Relaxed structures from a DFT study of interstitial Si at the perfect screw dislocation in Si (Fd-3m)

They can include metastable forms and reference structures, such as a clean host or a free molecule. Learned potentials proposed many of the starting structures, and made any amorphous part.

The defect in the dipole's cell (Si577), relaxed in r2SCAN:
577
Lattice="20.3435 -18.8596 1.9249 19.8426 18.8596 -1.9245 0 0 15.3992" pbc="T T T"
Si 28.89 9.816 -0.957
Si 13.285 8.963 -0.693
Si 26.657 9.072 -0.736
Si 13.279 6.608 -0.629
Si 15.505 9.769 -0.551
Si 24.41 13.013 -0.576
Si 17.763 5.875 -0.464
Si 24.441 5.922 -0.538
Si 19.981 6.683 -0.455
Si 19.973 9.039 -0.494
Si 22.194 9.845 -0.538
Si 15.505 12.127 -0.516
Si 22.188 12.204 -0.483
Si 17.722 12.933 -0.441
Si 17.79 3.521 -0.326
Si 17.702 15.288 -0.305
Si 19.912 16.105 -0.286
Si 13.567 -0.455 0.045
Si 15.731 0.361 -0.035
Si 39.056 0.386 0.011
Si 19.847 18.457 -0.039
Si 32.538 0.349 0.053
Si 5.594 0.441 0.082
Si 24.645 -3.507 0.392
Si 13.502 -2.813 0.357
Si 5.484 2.786 0.358
Si 34.528 3.484 0.401
Si 26.866 -2.703 0.543
Si 32.306 2.681 0.534
Si 11.318 -3.702 0.643
Si 28.798 0.473 0.633
Si 7.716 3.507 0.607
Si 11.306 -6.021 0.718
Si 7.71 5.881 0.702
Si 29.151 -6.671 0.841
Si 30.004 6.67 0.85
Si 30.014 9.029 0.923
Si 9.054 -6.685 1.044
Si 9.925 6.647 1.048
Si 9.927 9.01 0.969
Si 27.764 5.959 1.143
Si 31.379 -5.94 1.201
Si 27.747 3.619 1.168
Si 12.167 9.74 1.198
Si 25.543 9.857 1.23
Si 31.375 -3.58 1.294
Si 12.203 2.675 1.347
Si 14.411 5.838 1.341
Si 25.543 12.219 1.298
Si 6.761 -2.664 1.379
Si 16.632 6.642 1.437
Si 23.322 6.707 1.395
Si 16.628 8.998 1.389
Si 23.318 9.065 1.369
Si 18.848 9.804 1.431
Si 14.388 12.9 1.405
Si 4.542 -3.484 1.501
Si 25.558 2.782 1.526
Si 14.425 3.482 1.488
Si 21.102 5.904 1.476
Si 18.84 12.159 1.477
Si 21.056 12.968 1.466
Si 33.597 -2.806 1.553
Si 10.283 -0.55 1.602
Si 18.911 2.734 1.631
Si 21.122 3.548 1.605
Si 21.029 15.322 1.61
Si 25.497 0.425 1.84
Si 33.598 -0.463 1.937
Si 16.777 -0.434 1.946
Si 23.331 -0.386 1.915
Si 2.194 0.417 1.909
Si 12.403 0.352 1.88
Si 18.983 0.384 1.889
Si 6.674 -0.339 2.029
Si 35.783 0.363 1.964
Si 19.156 -16.121 2.184
Si 21.367 -15.306 2.204
Si 21.276 -3.542 2.205
Si 16.83 -2.786 2.181
Si 21.347 -12.951 2.333
Si 19.088 -6.7 2.336
Si 21.306 -5.895 2.346
Si 14.618 -3.591 2.287
Si 23.486 -2.727 2.25
Si 35.665 2.71 2.275
Si 4.36 3.574 2.285
Si 16.885 -12.215 2.377
Si 23.565 -12.148 2.407
Si 16.877 -9.859 2.424
Si 23.566 -9.79 2.439
Si 19.098 -9.056 2.381
Si 14.63 -5.946 2.418
Si 14.662 -13.015 2.471
Si 25.792 -6.628 2.512
Si 10.153 -2.773 2.511
Si 12.409 -9.093 2.623
Si 25.786 -8.984 2.576
Si 12.414 -6.744 2.63
Si 28.042 -3.492 2.581
Si 31.143 3.499 2.568
Si 28.029 -5.862 2.702
Si 8.812 2.865 2.654
Si 31.145 5.861 2.702
Si 8.709 0.56 2.932
Si 28.889 9.832 2.899
Si 7.933 -5.865 3.035
Si 28.737 0.607 3.037
Si 11.059 5.843 3.042
Si 32.521 -6.774 3.121
Si 28.882 2.92 3.08
Si 26.656 6.717 3.121
Si 26.659 9.075 3.126
Si 7.945 -3.497 3.155
Si 30.253 -2.771 3.209
Si 11.061 3.478 3.181
Si 13.288 6.618 3.23
Si 13.287 8.974 3.165
Si 24.435 5.931 3.316
Si 15.508 9.77 3.302
Si 22.192 9.838 3.31
Si 15.506 12.126 3.338
Si 24.408 13.001 3.263
Si 24.437 3.576 3.441
Si 17.757 5.867 3.385
Si 19.976 6.676 3.393
Si 19.971 9.032 3.354
Si 22.187 12.195 3.364
Si 17.722 12.934 3.413
Si 34.72 -3.604 3.464
Si 3.394 -2.717 3.485
Si 15.563 2.696 3.471
Si 17.779 3.51 3.521
Si 36.931 -2.789 3.565
Si 22.229 2.769 3.554
Si 17.698 15.289 3.55
Si 19.908 16.106 3.572
Si 3.238 -0.378 3.825
Si 20.079 -0.406 3.846
Si 36.921 -0.437 3.831
Si 26.701 -0.343 3.765
Si 15.605 0.354 3.824
Si 22.259 0.418 3.812
Si 13.379 -0.461 3.928
Si 5.404 0.436 3.9
Si 32.513 0.367 3.901
Si 39.112 0.385 3.861
Si 19.848 18.455 3.852
Si 22.493 -16.093 4.103
Si 18.037 -15.34 4.145
Si 17.946 -3.572 4.122
Si 20.155 -2.756 4.098
Si 24.629 -3.492 4.239
Si 13.49 -2.804 4.206
Si 30.401 -0.561 4.165
Si 5.471 2.794 4.21
Si 18.011 -12.984 4.28
Si 24.686 -12.932 4.335
Si 20.23 -12.178 4.269
Si 20.221 -9.822 4.308
Si 22.443 -9.019 4.349
Si 15.753 -6.727 4.331
Si 22.435 -6.661 4.296
Si 17.971 -5.926 4.255
Si 34.524 3.493 4.257
Si 13.536 -12.237 4.44
Si 15.756 -9.083 4.365
Si 24.657 -5.854 4.392
Si 26.848 -2.673 4.36
Si 32.3 2.693 4.394
Si 26.909 -12.153 4.505
Si 13.537 -9.885 4.503
Si 26.91 -9.798 4.517
Si 11.258 -3.526 4.457
Si 7.657 3.682 4.494
Si 11.264 -5.901 4.554
Si 7.669 6 4.568
Si 29.149 -6.693 4.688
Si 30.012 6.665 4.691
Si 29.141 -9.05 4.763
Si 9.931 9.016 4.818
Si 30.017 9.025 4.766
Si 9.048 -6.665 4.902
Si 9.922 6.66 4.893
Si 31.401 -6.029 5.016
Si 27.778 5.942 5.02
Si 31.409 -3.706 5.081
Si 27.769 3.592 5.085
Si 12.165 9.754 5.06
Si 25.531 9.872 5.078
Si 6.772 -2.695 5.2
Si 12.214 2.646 5.227
Si 14.411 5.825 5.196
Si 23.313 6.711 5.248
Si 16.63 8.994 5.241
Si 23.312 9.067 5.22
Si 25.53 12.226 5.151
Si 4.55 -3.502 5.34
Si 14.435 3.464 5.347
Si 21.096 5.907 5.328
Si 16.634 6.635 5.29
Si 18.851 9.801 5.282
Si 18.846 12.159 5.327
Si 14.384 12.904 5.255
Si 21.065 12.969 5.316
Si 33.594 -2.816 5.387
Si 25.559 2.798 5.367
Si 8.69 0.531 5.453
Si 18.902 2.736 5.482
Si 21.112 3.553 5.459
Si 21.04 15.326 5.457
Si 33.659 -0.458 5.734
Si 6.57 -0.372 5.734
Si 18.959 0.384 5.725
Si 25.584 0.447 5.653
Si 16.773 -0.436 5.755
Si 23.389 -0.374 5.75
Si 2.206 0.415 5.817
Si 35.827 0.359 5.79
Si 12.302 0.321 5.876
Si 19.169 -16.124 6.033
Si 16.823 -2.786 6.024
Si 21.379 -15.313 6.052
Si 14.614 -3.594 6.134
Si 21.277 -3.535 6.057
Si 23.488 -2.716 6.103
Si 35.674 2.702 6.115
Si 4.358 3.572 6.142
Si 21.354 -12.958 6.183
Si 16.883 -12.21 6.228
Si 19.098 -9.052 6.233
Si 19.089 -6.696 6.19
Si 21.307 -5.89 6.198
Si 14.662 -13.011 6.328
Si 23.573 -12.156 6.258
Si 16.877 -9.854 6.277
Si 23.564 -9.801 6.288
Si 14.631 -5.948 6.26
Si 12.406 -9.084 6.446
Si 25.791 -9.021 6.419
Si 12.407 -6.729 6.432
Si 25.782 -6.66 6.354
Si 28.001 -3.517 6.394
Si 8.821 2.753 6.361
Si 31.12 3.488 6.427
Si 28.009 -5.882 6.54
Si 10.164 -2.883 6.505
Si 30.362 -0.594 6.646
Si 31.133 5.857 6.554
Si 28.889 9.821 6.746
Si 10.267 -0.578 6.781
Si 7.917 -5.861 6.894
Si 30.246 -2.901 6.921
Si 11.042 5.843 6.885
Si 32.514 -6.758 6.989
Si 7.916 -3.496 7.034
Si 28.88 2.817 6.988
Si 11.03 3.475 7.004
Si 26.641 6.751 6.956
Si 13.285 8.962 7.012
Si 26.65 9.093 6.967
Si 13.28 6.606 7.075
Si 24.412 13.01 7.124
Si 17.765 5.873 7.24
Si 24.432 5.937 7.165
Si 19.983 6.681 7.249
Si 19.975 9.038 7.209
Si 15.505 9.768 7.15
Si 22.196 9.843 7.164
Si 15.504 12.127 7.185
Si 22.19 12.202 7.218
Si 34.71 -3.6 7.308
Si 3.414 -2.719 7.328
Si 15.583 2.702 7.334
Si 24.444 3.583 7.291
Si 17.722 12.931 7.26
Si 36.919 -2.789 7.419
Si 22.233 2.771 7.399
Si 17.793 3.52 7.381
Si 17.699 15.286 7.394
Si 19.91 16.104 7.415
Si 26.592 -0.384 7.643
Si 32.376 0.315 7.599
Si 22.257 0.418 7.638
Si 13.571 -0.453 7.749
Si 3.375 -0.377 7.69
Si 20.061 -0.403 7.686
Si 36.869 -0.44 7.7
Si 15.736 0.362 7.673
Si 39.059 0.384 7.722
Si 19.844 18.455 7.669
Si 5.598 0.441 7.785
Si 28.689 0.584 7.758
Si 20.151 -2.753 7.948
Si 22.489 -16.091 7.966
Si 18.041 -15.339 7.99
Si 17.941 -3.566 7.971
Si 18.012 -12.985 8.127
Si 20.23 -12.181 8.114
Si 22.432 -6.667 8.145
Si 17.965 -5.922 8.105
Si 24.627 -3.51 8.083
Si 13.505 -2.811 8.059
Si 5.485 2.785 8.06
Si 34.517 3.469 8.091
Si 24.688 -12.933 8.195
Si 20.221 -9.826 8.156
Si 15.751 -9.081 8.216
Si 22.441 -9.023 8.197
Si 15.745 -6.724 8.183
Si 24.654 -5.868 8.235
Si 26.843 -2.7 8.208
Si 32.296 2.648 8.21
Si 13.523 -12.226 8.289
Si 13.523 -9.862 8.35
Si 11.319 -3.7 8.344
Si 7.717 3.508 8.308
Si 26.903 -12.135 8.404
Si 26.906 -9.786 8.394
Si 11.307 -6.018 8.419
Si 7.71 5.882 8.403
Si 29.143 -6.689 8.53
Si 30.016 6.673 8.547
Si 29.143 -9.049 8.613
Si 30.022 9.032 8.621
Si 9.055 -6.681 8.745
Si 9.925 6.649 8.749
Si 9.926 9.013 8.67
Si 31.372 -5.956 8.863
Si 31.368 -3.602 8.923
Si 27.756 3.697 8.912
Si 27.76 6.015 8.856
Si 12.161 9.757 8.895
Si 25.542 9.863 8.94
Si 12.204 2.677 9.049
Si 14.411 5.841 9.045
Si 25.543 12.223 9.003
Si 6.763 -2.664 9.08
Si 16.633 6.643 9.139
Si 23.323 6.711 9.105
Si 16.627 9 9.091
Si 23.318 9.068 9.074
Si 18.848 9.805 9.133
Si 14.38 12.91 9.099
Si 4.545 -3.487 9.201
Si 33.577 -2.818 9.234
Si 25.572 2.801 9.212
Si 14.425 3.483 9.191
Si 21.105 5.905 9.183
Si 18.839 12.16 9.178
Si 21.057 12.967 9.166
Si 10.285 -0.549 9.303
Si 18.92 2.735 9.34
Si 21.132 3.549 9.318
Si 21.028 15.321 9.309
Si 33.468 -0.473 9.533
Si 25.489 0.441 9.514
Si 23.327 -0.378 9.608
Si 2.193 0.416 9.614
Si 12.404 0.353 9.582
Si 18.988 0.386 9.612
Si 35.693 0.351 9.63
Si 16.782 -0.432 9.659
Si 6.677 -0.34 9.731
Si 19.156 -16.123 9.886
Si 21.367 -15.307 9.905
Si 21.279 -3.539 9.905
Si 16.833 -2.785 9.886
Si 23.489 -2.72 9.949
Si 21.344 -12.953 10.035
Si 19.089 -6.701 10.037
Si 21.307 -5.894 10.047
Si 14.62 -3.589 9.99
Si 35.648 2.699 9.967
Si 4.359 3.574 9.986
Si 16.878 -12.221 10.074
Si 23.563 -12.152 10.108
Si 16.874 -9.862 10.124
Si 23.561 -9.795 10.139
Si 19.096 -9.058 10.081
Si 14.632 -5.943 10.12
Si 14.654 -13.026 10.165
Si 25.781 -6.64 10.207
Si 28.007 -3.525 10.247
Si 10.154 -2.772 10.212
Si 28.755 0.592 10.158
Si 31.155 3.484 10.247
Si 12.414 -9.088 10.323
Si 25.781 -8.993 10.274
Si 12.417 -6.74 10.33
Si 28.016 -5.886 10.39
Si 8.812 2.867 10.355
Si 31.152 5.849 10.4
Si 8.711 0.561 10.633
Si 28.895 9.83 10.601
Si 7.935 -5.864 10.737
Si 28.922 2.844 10.738
Si 11.059 5.847 10.742
Si 32.508 -6.75 10.815
Si 30.239 -2.888 10.835
Si 26.663 6.727 10.842
Si 26.662 9.081 10.838
Si 7.946 -3.496 10.856
Si 11.06 3.481 10.882
Si 13.284 6.629 10.929
Si 13.28 8.99 10.865
Si 24.445 5.932 11.023
Si 15.505 9.778 11
Si 22.192 9.839 11.013
Si 15.498 12.135 11.035
Si 24.407 13.002 10.967
Si 17.757 5.868 11.087
Si 19.976 6.677 11.096
Si 19.971 9.033 11.056
Si 22.186 12.196 11.065
Si 17.717 12.939 11.111
Si 34.708 -3.593 11.156
Si 3.394 -2.718 11.184
Si 15.565 2.696 11.172
Si 17.781 3.512 11.224
Si 24.475 3.576 11.15
Si 17.692 15.295 11.246
Si 36.92 -2.787 11.259
Si 30.297 -0.609 11.317
Si 26.821 -0.326 11.344
Si 22.261 2.768 11.261
Si 19.903 16.108 11.267
Si 3.241 -0.378 11.525
Si 36.859 -0.435 11.509
Si 15.604 0.354 11.53
Si 22.313 0.419 11.537
Si 39.069 0.384 11.549
Si 19.832 18.458 11.536
Si 13.379 -0.46 11.63
Si 20.117 -0.4 11.562
Si 5.406 0.437 11.6
Si 32.448 0.357 11.584
Si 22.492 -16.094 11.804
Si 18.024 -15.348 11.841
Si 17.956 -3.569 11.824
Si 20.168 -2.752 11.803
Si 24.653 -3.478 11.932
Si 13.49 -2.804 11.908
Si 5.472 2.795 11.911
Si 18.002 -12.99 11.979
Si 24.687 -12.931 12.035
Si 20.224 -12.181 11.968
Si 20.221 -9.822 12.008
Si 22.444 -9.016 12.049
Si 15.757 -6.726 12.032
Si 22.443 -6.655 11.996
Si 17.975 -5.924 11.956
Si 26.878 -2.649 12.038
Si 34.515 3.484 11.952
Si 13.538 -12.241 12.137
Si 15.758 -9.083 12.065
Si 24.668 -5.844 12.09
Si 32.282 2.685 12.094
Si 26.91 -12.15 12.206
Si 13.539 -9.887 12.202
Si 26.911 -9.795 12.217
Si 11.258 -3.525 12.158
Si 7.657 3.685 12.194
Si 11.266 -5.9 12.255
Si 7.67 6.004 12.268
Si 29.146 -6.683 12.388
Si 30.027 6.655 12.397
Si 29.141 -9.043 12.463
Si 9.93 9.026 12.52
Si 30.023 9.017 12.465
Si 9.051 -6.667 12.603
Si 9.922 6.667 12.593
Si 31.392 -5.997 12.717
Si 27.805 5.898 12.717
Si 31.405 -3.664 12.784
Si 27.842 3.53 12.796
Si 12.16 9.775 12.762
Si 25.532 9.873 12.785
Si 6.771 -2.695 12.9
Si 12.212 2.647 12.925
Si 14.409 5.828 12.891
Si 16.627 8.998 12.938
Si 23.314 9.066 12.922
Si 25.53 12.226 12.854
Si 4.549 -3.501 13.041
Si 14.432 3.466 13.043
Si 21.099 5.906 13.028
Si 16.631 6.639 12.988
Si 23.317 6.708 12.951
Si 18.848 9.805 12.98
Si 18.843 12.163 13.024
Si 14.382 12.913 12.957
Si 21.062 12.972 13.014
Si 33.594 -2.81 13.09
Si 25.614 2.794 13.079
Si 8.689 0.531 13.152
Si 29.952 0.671 13.214
Si 18.91 2.736 13.18
Si 21.122 3.551 13.156
Si 21.037 15.329 13.154
Si 25.776 0.448 13.345
Si 33.592 -0.461 13.446
Si 6.57 -0.371 13.434
Si 18.972 0.384 13.427
Si 16.782 -0.436 13.454
Si 23.521 -0.364 13.456
Si 2.195 0.416 13.508
Si 35.778 0.355 13.483
Si 12.297 0.322 13.575
Si 19.158 -16.125 13.73
Si 21.372 -15.314 13.75
Si 16.826 -2.786 13.723
Si 14.616 -3.594 13.833
Si 21.301 -3.525 13.758
Si 23.522 -2.709 13.806
Si 35.663 2.701 13.813
Si 4.356 3.574 13.84
Si 21.352 -12.958 13.881
Si 16.878 -12.213 13.929
Si 19.1 -9.049 13.933
Si 19.097 -6.692 13.89
Si 21.318 -5.883 13.898
Si 14.656 -13.015 14.029
Si 23.572 -12.154 13.957
Si 16.878 -9.855 13.977
Si 23.567 -9.796 13.988
Si 14.632 -5.948 13.96
Si 12.409 -9.087 14.145
Si 25.795 -9.012 14.119
Si 12.409 -6.73 14.132
Si 25.792 -6.647 14.055
Si 28.009 -3.487 14.102
Si 8.821 2.754 14.06
Si 31.129 3.476 14.119
Si 28.019 -5.859 14.243
Si 10.162 -2.883 14.204
Si 31.134 5.851 14.274
Si 10.264 -0.578 14.481
Si 7.917 -5.862 14.594
Si 11.042 5.844 14.583
Si 26.656 6.722 14.647
Si 32.504 -6.729 14.699
Si 7.915 -3.497 14.733
Si 30.263 -2.921 14.667
Si 28.963 2.582 14.665
Si 11.029 3.476 14.703
Si 34.711 -3.592 15.016
Si 3.411 -2.717 15.026
Si 30.499 -0.653 15.007
Si 15.58 2.702 15.027
Si 24.455 3.566 14.99
Si 36.92 -2.784 15.119
Si 22.242 2.766 15.095
Si 22.308 0.413 15.321
Si 3.369 -0.374 15.382
Si 20.094 -0.403 15.375
Si 26.715 -0.382 15.434
Si 36.865 -0.433 15.386
Si 20.159 -2.753 15.644
Si 22.487 -16.09 15.663
Si 18.033 -15.343 15.689
Si 17.946 -3.564 15.668
Si 18.01 -12.987 15.826
Si 20.228 -12.181 15.813
Si 22.439 -6.665 15.846
Si 17.967 -5.921 15.804
Si 24.689 -12.93 15.894
Si 20.222 -9.825 15.855
Si 15.751 -9.082 15.916
Si 22.443 -9.021 15.896
Si 15.747 -6.725 15.882
Si 24.661 -5.865 15.939
Si 13.523 -12.231 15.993
Si 13.523 -9.866 16.049
Si 26.904 -12.13 16.103
Si 26.909 -9.779 16.094
Si 29.145 -9.035 16.316
